Calculated properties

With PBEsol, we obtain for BiSi2NbO8 [I-4m2] a hole effective mass (harmonic mean over directions) of 0.544 mₑ.

With LDA, we obtain for MgSiO3 [C2/m] (remark: doubtful) a hole effective mass (harmonic mean over directions) of 7.474 mₑ.